DFT results

orthorhombic MoW2NbSi8 (Cmmm); r²SCAN; cell parameter a 6.447 angstrom; b-axis lattice constant 15.81 angstrom; unit-cell edge length c 3.220 angstrom; density 7.904 g/cm^3; mean NN distance 2.616 angstrom
rhombohedral AuCs2Cl (R-3m); HSE06; cell parameter a 5.094 angstrom; unit-cell edge length c 25.32 angstrom; density 4.361 g/cm^3; mean NN distance 3.583 angstrom
tetragonal ordered Sc0.75In0.25N (I4/mmm), at 6 gigapascals; r²SCAN; cell parameter a 4.506 angstrom; unit-cell edge length c 9.038 angstrom; density 5.534 g/cm^3; mean NN distance 2.227 angstrom; distance from scandium to the closest atom in its first coordination shell 2.183 angstrom; longest center-to-vertex distance in the Sc coordination polyhedron 2.260 angstrom
orthorhombic barium aluminate (BaAl2O4) (Ama2); r²SCAN; cell parameter a 8.808 angstrom; b-axis lattice constant 9.124 angstrom; unit-cell edge length c 5.172 angstrom; density 4.080 g/cm^3; mean NN distance 1.893 angstrom; mean interatomic distance between aluminum and its 4 nearest neighbouring atoms 1.752 angstrom; vs lab value: BaAl2O4 (P63): density = 3.99 g/cm³
NaCl-type lithium hydride; PBEsol; cell parameter a 3.974 angstrom; density 0.841 g/cm^3; mean NN distance 1.987 angstrom; mean interatomic distance between hydrogen and its 6 nearest neighbouring atoms 1.987 angstrom; vs lab value: a = 4.08 Å (NaCl type, 298 K), density = 0.776 g/cm³ (single crystal, 298 K, natural Li isotopes)
trigonal Ti5NbC6 (P-3m1), +3% strain applied along the [0001] axis; r²SCAN; cell parameter a 3.066 angstrom; unit-cell edge length c 15.52 angstrom; density 5.315 g/cm^3; mean NN distance 2.185 angstrom; distance from carbon to the closest atom in its first coordination shell 2.173 angstrom; longest center-to-vertex distance in the C coordination polyhedron 2.221 angstrom
body-centered cubic sodium, biaxially strained by -0.75% in the (111) plane; r²SCAN; cell parameter a 4.213 angstrom; mean NN distance 3.637 angstrom; distance from sodium to the closest atom in its first coordination shell 3.637 angstrom; vs lab value: unstrained Na (bcc, Im-3m): a = 4.291 Å (293 K)
Ti10CdIn (C2/m); r²SCAN; cell parameter a 8.358 angstrom; b-axis lattice constant 8.279 angstrom; unit-cell edge length c 6.498 angstrom; density 5.506 g/cm^3; mean NN distance 2.868 angstrom; cell angle beta (conventional cell) 108.8 deg